With PBE, we obtain for LiAuS$_2$ in P$\bar{1}$ (P-1 order with 46% unlike pairs) an energy per atom referenced to the C2/c atomic arrangement of 63.83 meV/atom.